Task: estimate the r²SCAN result for Mo3P5 (space group P-6m2, No. 187).
Answer: occupied Mo d-band center -3.56 eV

Task: estimate the r2SCAN+U result for olivine LiFeAsO4 (space group Pnma).
Answer: magnetization M 0.0 μB/atom

Task: estimate the PBE result for Tc2FeSb (space group Fm-3m, No. 225).
Answer: volume per atom 15 A^3/atom

Task: estimate the r2SCAN+rVV10 result for Zn2BPN4 (space group I-4, No. 82).
Answer: magnetization M 0.0 μB/atom

Task: estimate the r2SCAN+rVV10 result for CsLaCuSe3 (space group Cmcm) (no spin).
Answer: volume per atom 31 A^3/atom

Task: estimate the HSE06 result for Rb3Sb7 (space group R3m, No. 160).
Answer: calculated VBM–CBM gap 1.1 eV

Task: estimate the r²SCAN result for TlHgCl3 (space group Pnma, No. 62).
Answer: magnetization M 0.0 μB/atom

Task: estimate the HSE06 result for CsScBr3 (space group P6_3/mmc, No. 194).
Answer: calculated VBM–CBM gap 0.0 eV

Task: estimate the r2SCAN+rVV10 result for BiSb2I2 (space group C2/m, No. 12).
Answer: ρ_calc 6.10 g/cm³, decomposition energy (negative if stable) 43 meV/atom and cohesion energy 2.44 eV per atom

Q: What does RPBE against the same mixture give for CaFe2O4 (space group Fd-3m) (compare: mixture)?
A: The energy above the competing-phase mixture (RPBE) is 108 meV/atom.

Task: estimate the PET-OMAD result for KCu2S2 (space group I4/mmm, No. 139).
Answer: isochoric thermal pressure coefficient γV (ML potential, 300 K) 2.40 MPa/K

Task: estimate the r2SCAN+D4 result for (C4H8O2)(C2I4) (space group P-1, No. 2).
Answer: magnetization M 0.0 μB/atom